formula, symmetry, system, theory, remark, result
pseudomorphic Re film on Rh(100), -, 3 monolayers, r2SCAN+rVV10, -, work function 4.86 eV; shortest distance from the first layer to substrate Rh 2.67 Å; Bader charge per atom of the first layer 0.22 e; magnitude of the top layer's Hirshfeld spin moment per atom 0.00 μB; top layer's d-band centre relative to the Fermi level -0.83 eV
"AlN:Gd (16.7 cat%), layered hexagonal structure with the layers fixed flat", -, "film constrained in plane to the (0001) net of the wurtzite phase, equibiaxial strain -3%, alloy modeled by one Al40Gd8N48 SQS", HSE06 on r2SCAN+rVV10 geometries, not checked against measurements, energy relative to the wurtzite film 537.9 meV per formula unit
diamond cubic Si, Fd-3m, "interstitial Mg, net spin 0 μB at charge +2 and 1 μB at charge +1", HISS, depends on the cell's size, mass-weighted displacement ΔQ between the charge states (+2/+1) 0.21 amu^½ Å; largest displacement of an atom between the charge states (+2/+1) 0.01 Å
M-phase (P21/c) Hf0.5Zr0.5O2 (010) film with 6 layers of metal ions and vacuum on both sides, -, "Hf/Zr alternating plane by plane, εxx = εyy = +3%, unpassivated", HSE06 on r2SCAN+rVV10 geometries, not checked against measurements; the k-mesh can miss a band edge, "electron affinity (from the bulk band edge, face with the higher vacuum level) 3.52 eV; electron affinity (from the bulk band edge, face with the lower vacuum level) 3.42 eV"
"vacancy-compensated Ba-doped Pca2₁ Hf0.25Zr0.75O2, Ba on 6.25% of cation sites and vacancies on 3.12% of O sites", -, "fully relaxed (zero stress), one Zr23Hf7Ba2O62 SQS realization, single ferroelectric domain, Voigt axes 1 ∥ long lattice vector and 3 ∥ P counted from fluorite", r2SCAN meta-GGA, not checked against measurements, piezoelectric constant e33 -1.47 C/m²; piezoelectric constant e31 -1.85 C/m²; piezoelectric constant e32 -2.17 C/m²; piezoelectric constant e15 -0.45 C/m²; piezoelectric constant e24 0.48 C/m²
hydroxylated (010) surface of β-Ga2O3 with OH densities of 5.8 nm⁻² (terminal) and 5.8 nm⁻² (bridging), -, "O atom (in GaHO; bonded to H and Ga) of the adsorbed product of the step (O)2GaEt* + H2O → (O)2Ga(OH)* + C2H6 (earlier: GaEt3 binds at O-H and loses Et as C2H6, then the grafted group loses Et as C2H6 to another O-H), adsorbed at a surface density of 0.73 × 10¹⁴ per cm²", PBEsol ΔSCF on r2SCAN+rVV10 geometries, "its lab check passed, but had no case like this; the product may have lower forms", "core-level O 1s binding energy (from the vacuum level of the adsorbate-free surface, calibrated to one measured line) 536.14 eV; core-level O 1s binding-energy shift (relative to the substrate's own line) 0.37 eV"
Sn4Au3Li, "P6_3mc, no. 186", r2SCAN-relaxed structure, r2SCAN with spin–orbit coupling + Boltzmann transport with a constant mean free path, the same calculation in r2SCAN missed its lab check; so anisotropic that a polycrystal's value can lie far from the mean, ordinary weak-field Hall coefficient at 295 K (negative if electron-like) (field along a) 0.323 ×10⁻¹⁰ m³/C; ordinary weak-field Hall coefficient at 295 K (negative if electron-like) (field along c) 5.50 ×10⁻¹⁰ m³/C; ordinary weak-field Hall coefficient at 295 K (negative if electron-like) (averaged over directions) 2.05 ×10⁻¹⁰ m³/C
gas-phase dissociative ionization e⁻ + BCl2(OiPr) → BCl2 + OiPr⁺ (rearranged) + 2 e⁻, -, -, r2SCAN-D4//ωB97X-D3(BJ), not checked against measurements, thermochemical threshold energy at 0 K 11.22 eV
clean monoclinic HfO2(-111) surface, -, "one impact of a neutral 50 eV Ar atom, incident along the normal, aimed at a point 0.1 Å from the middle of the widest gap between the top atoms, on a line that passes 0.30 Å from O 2.0 Å below the top and 1.78 Å from Hf 1.5 Å below the top, slab at 0 K", PBEsol on r2SCAN geometries, "not checked against measurements; one trajectory, not a mean", "lasting energy change (of the relaxed slab holding the Ar and whatever left it, at rest, over the untouched slab and the free projectile) 7.87 eV"
amorphous Ta2O5 with 4.7 OH per 100 Å² of surface, -, "reaction MoCl5 → MoCl4* + Cl* at a full inhibitor layer of acetylacetone (enol) (bound by Hacac + OH* → C5H7O2* + H2O; 3.1 per nm²), less one molecule per cell,, 10 Pa gas pressure, 1.27 nm² cell", transition-state theory on optB88-vdW//r2SCAN+rVV10, "not checked against measurements; from a constrained structure, not a true saddle; one patch of a glass that a learned potential made; the reference layer relaxed to a lower form; the slab has a lower form; with estimated vibrations", log10 of the rate constant of the reaction from the adsorbed state in s⁻¹ (400 °C) 8.8
gaseous Ir(C5Me5), -, name: (pentamethylcyclopentadienyl)iridium, r2SCAN-D4//ωB97X-D3(BJ), not checked against measurements, anion vertical detachment energy 0.99 eV
Si–O bond cleavage in SiF3-OSi(OH)3 (SiO2 cluster model) by HF2⁻ and NH4⁺ in aqueous solution, -, "with 3 extra water molecules treated explicitly, 1 mol L⁻¹ preassembled etchant, via an associative pathway", ωB97M-V/C-PCM//B3LYP-D4, this method missed its lab check, "Gibbs energy barrier at 25 °C (largest rise from the reactants or any minimum reached first) 24.3 kJ/mol; log10 of the Eyring rate per bond in s⁻¹ (25 °C, 1 mol/L of preassociated etchant) 8.5"
gas-phase dissociative ionization e⁻ + AlCpH2 → AlCpH⁺ + H + 2 e⁻, -, -, CCSD(T)//ωB97X-D3(BJ), not checked against measurements, thermochemical threshold energy at 0 K 8.72 eV
a-In–Ga–Zn–O with cation ratio In:Ga:Zn = 10:1:1, -, "In atom (neighbours O at 2.11, 2.12, 2.22, 2.35 and 2.37 Å; H at 1.94 Å; nearest metal In at 3.29 Å; 1.94 Å from the defect) at an O vacancy holding one H (charge +1; as H on metal; the missing O was bonded to 3 In; nearest metals In at 1.9 Å, In at 2.2 Å, In at 2.8 Å, In at 3.3 Å and In at 3.6 Å)", LAK ΔSCF on r2SCAN geometries, "not checked against measurements; a learned potential made the glass; without the cell's charged background, about 0.2 eV higher per unit of positive charge", core-level In 3d binding-energy shift (relative to its element's mean in the defect-free film) 0.25 eV
O on Se's site in free-standing monolayer InSe, -, -, rev-vdW-DF2, not checked against measurements, formation energy when neutral (from O2 gas and solid Se) -1.15 eV
LaMg4Cu, P-62m, r2SCAN structure, r2SCAN meta-GGA, -, "product ρλ of resistivity and mean free path (constant mean free path, along a) 36.2 ×10⁻¹⁶ Ω m²; product ρλ of resistivity and mean free path (constant mean free path, along c) 9.89 ×10⁻¹⁶ Ω m²; product ρλ of resistivity and mean free path (constant mean free path, from the conductivity's mean over directions) 19.2 ×10⁻¹⁶ Ω m²"
bare molybdenum(110), -, "reaction MoO2Cl2 → MoO2Cl* + Cl* at a full inhibitor layer of 1-hexyne (bound by BuCCH → C6H9* + ½ H2; 5.9 per nm²), 1.54 nm² surface unit cell", rev-vdW-DF2//r2SCAN+rVV10, "not checked against measurements; the inhibitors move aside, over an unknown barrier", reaction energy (from the separated reactants to the adsorbed products) 0.10 eV
the aqueous cleavage of the Si-O bond of SiF3-OGe(OH)3 (a cluster model of SiGe's oxide) by water (helped by H3PO4), -, "3 further explicit waters, etchant at 1 mol/L, associative path", LC-ωPBE-D3(BJ)/SMD//B3LYP-D4, this method missed its lab check, "Gibbs energy of the reactant complex relative to the separated reactants (25 °C) 28.6 kJ/mol; Gibbs energy of the first transition state relative to the separated reactants (Si-O forms, 25 °C) 34.7 kJ/mol; Gibbs energy of the first intermediate relative to the separated reactants (adduct, 25 °C) -3.1 kJ/mol; Gibbs energy of the second transition state relative to the separated reactants (Si-O forms, 25 °C) 29.3 kJ/mol; Gibbs energy of the second intermediate relative to the separated reactants (adduct, 25 °C) 16.2 kJ/mol; Gibbs energy of the third transition state relative to the separated reactants (Si-O breaks and H transfer, 25 °C) 40.1 kJ/mol"
clean Y2O3(111) slab with the bixbyite structure, -, "ligand transfer O* + Hacac → O-H* + acac*, which hands acac to a top Y atom (originally bonded to 5 O), surface unit cell of 1.94 nm²", RPBE//r2SCAN+rVV10, not checked against measurements, "adsorption energy before reaction (negative if bound) -0.09 eV; reaction energy (from the separated reactants to the product) -1.01 eV; reaction energy (from the separated reactants to the product, in the surface's lowest form found) -1.63 eV"
low-density amorphous InGaZnO4 (4.75 g/cm³), -, "O atom (bonded to 1 In, 1 Ga and 2 Zn; 3.32 Å from the defect) at an O vacancy (charge +2; the missing O was bonded to 2 In and 1 Zn; nearest metals In at 2.2 Å, Zn at 2.3 Å, In at 2.4 Å, Ga at 3.2 Å and In at 3.5 Å)", r2SCAN meta-GGA, such values missed their lab check; a learned potential made the glass; includes a lasting rearrangement of the glass, quadrupole coupling C_Q of ¹⁷O 3.28 MHz; field-gradient asymmetry η 0.25
PdSi, "Pnma, no. 62", Cl_{i} defect, RPBE, not checked against measurements; a host atom left its site as it relaxed, "formation energy relative to that of Cl's most stable site (extreme Pd-rich limit, where a native defect costs no energy) 2.40 eV; formation energy relative to that of Cl's most stable site (extreme Si-rich limit, where a native defect costs no energy) 1.35 eV; formation energy relative to that of Cl's most stable site (chemical potentials midway between their two extremes) 1.73 eV"
decomposition of adsorbed Al(C2H5)3 to adsorbed Al(C2H5)2 and adsorbed C2H5 on Al/Sc-terminated Al3Sc(111), -, -, rev-vdW-DF2, -, Al-C distance in the transition state (breaking bond) 2.63 Å; magnitude of the transition state's imaginary frequency (rigid slab) 88 cm-1; zero-point correction to the forward barrier 0.01 eV
cleavage of one Al–I bond of Al(acac)I2* to yield Al(acac)I* and I* on the Al/Ni-terminated (110) surface of NiAl, -, acac: acetylacetonate, harmonic transition-state theory on rev-vdW-DF2, this method missed its lab check on barriers, "log10 of the forward rate constant in s⁻¹ (200 °C) 10.2; log10 of the forward rate constant in s⁻¹ (300 °C) 10.6; log10 of the forward rate constant in s⁻¹ (400 °C) 10.9; log10 of the backward rate constant in s⁻¹ (300 °C, per site at unit coverages) -0.2; log10 of the reaction probability per collision from the gas (300 °C) -0.8"
reaction Hacac* → acac* + H* on Al-terminated RuAl(100), -, "Hacac: acetylacetone (enol), acac: acetylacetonate", rev-vdW-DF2, -, O-H distance in the transition state (breaking bond) 1.18 Å; magnitude of the transition state's imaginary frequency (rigid slab) 1040 cm-1; net Bader charge on the adsorbate in the transition state -2.06 e; zero-point correction to the forward barrier -0.14 eV
"nitrogen incorporated in place of oxygen in an amorphous oxide of In, Ga and Zn in the atomic ratio 2:1:1", -, at an O site with original Zn–O bonds of 1.91 and 1.95 Å and In–O bonds of 2.18 and 2.28 Å, r2SCAN meta-GGA, "a learned potential made the glass; not checked against measurements, and a related check on crystals missed; one site in one model", "reaction energy of filling the O vacancy (negative if favourable) (from ½N2, charge 0 when empty and -1 when filled, Fermi level at the conduction band minimum) 0.23 eV; reaction energy of filling the O vacancy (negative if favourable) (from ½N2, charge +2 when empty and -1 when filled, Fermi level at the conduction band minimum) 0.69 eV"
zinc-blende GeSi, F-43m, "La on Ge's site, ordered model, charge -1, La relaxed off the site, like an interstitial beside a vacancy, no free-carrier scattering, 1e20 defects/cm³", r2SCAN + T-matrix and Boltzmann transport, "this method missed its lab check on dopants that give free carriers; the real, disordered material conducts heat much less well; rough, as an atom is too loosely held to be harmonic", reduction of the lattice thermal conductivity at 300 K 83 %; added thermal resistivity at 300 K 39 m K/kW
H_O (one H on an O site) in amorphous In-Ga-Zn oxide with In:Ga:Zn = 1:3:2, -, site average, HISS + transition-state theory with r2SCAN prefactors, a learned potential made the glass; not checked against measurements, "log10 of the lowest-barrier hop's rate per second (charge +1, from H on metal to a hydroxyl, at 100 °C) -5.4; log10 of the lowest-barrier hop's rate per second (charge +1, from H on metal to a hydroxyl, at 250 °C) -0.1; log10 of the lowest-barrier hop's rate per second (charge +1, from H on metal to a hydroxyl, at 400 °C) 2.9"
"SiOCH, modeled as methylated amorphous SiO2 with 2.8 Si-CH3 and 1.4 OH per nm²", -, "reaction O-H* + Ru(tmm)(CO)3 → O-Ru(CO)3(tmm·H)* (Ru(tmm)(CO)3 = tricarbonyl(trimethylenemethane)ruthenium) at a full inhibitor layer of butyl(dimethylamino)dimethylsilane (bound by SiMe2(nBu)(NMe2) + H* → SiC6H15* + C2H7N; 0.7 per nm²), 1.45 nm² surface unit cell", optB88-vdW//r2SCAN+rVV10, not checked against measurements; one patch of a glass that a learned potential made; the slab may have a lower form, reaction energy (from the separated reactants to the adsorbed products) -0.15 eV
α-quartz GeO2, "P3_121, no. 152", "Al_{Ge} defect, most stable geometry for each charge state", DD-r2SCAN, the supercell may bias an open shell's anisotropy; not checked against measurements, lowest principal value of the elastic dipole (positive if it expands the crystal) (charge 0) -0.6 eV; middle principal value of the elastic dipole (positive if it expands the crystal) (charge 0) 0.3 eV; highest principal value of the elastic dipole (positive if it expands the crystal) (charge 0) 3.1 eV
reaction between adsorbed Al(CH3CH(CH2)CH3)3 and adsorbed TiF4 yielding Al(CH3CH(CH2)CH3)3F and TiF3 adsorbates on aluminum-terminated Al3Ti(110), -, -, r2SCAN+rVV10//rev-vdW-DF2, "the same calculation in rev-vdW-DF2 missed its lab check; may include the slab's own magnetism; the saddle is only one stage's, and another may be higher; DFT didn't follow the whole path", activation barrier from the separately adsorbed reactants 1.48 eV
the gas-phase dissociative electron attachment e⁻ + CrO2Br2 → CrO2Br + Br⁻, -, -, ωB97M-V//ωB97X-D3(BJ), "not checked against measurements; unsure, as CCSD(T) disagrees; the double hybrid and the other functionals disagree", thermochemical threshold energy at 0 K -1.14 eV
bixbyite In2O3, -, "Zn_{In} defect, charge state -1, at the In site with 6 O neighbors at 2.18 Å", r2SCAN meta-GGA, "such values missed their lab check, which had only other elements", initial-state In 3d binding-energy shift from the perfect crystal (mean over 6 atoms 3.3 Å from the defect's centre) -0.43 eV; initial-state In 3d binding-energy shift from the perfect crystal (mean over 3 atoms 3.8 Å from the defect's centre) -0.33 eV